Calculated properties

an O vacancy holding two H in amorphous InGaZnO4 (site-averaged value) was studied in DD-PBE0 + transition-state theory with r2SCAN prefactors (remark: a learned potential made the glass; not checked against measurements), where its log10 hopping rate [s⁻¹], easiest (lowest-Ea) H hop among metals, charge 0, 100 °C equals 2.8, its log10 hopping rate [s⁻¹], easiest (lowest-Ea) H hop among metals, charge 0, 250 °C equals 5.8 and its log10 hopping rate [s⁻¹], easiest (lowest-Ea) H hop among metals, charge 0, 400 °C equals 7.4.